crystal, symmetry, case, functional, surface energy [J/m2]
Pr₃Sm₂Ge₃, No. 193, (101̄2) surface, DFT-r2SCAN, 0.96
SrCaTiGeO₆, No. 146, (011̄5) surface, DFT-r2SCAN, 1.16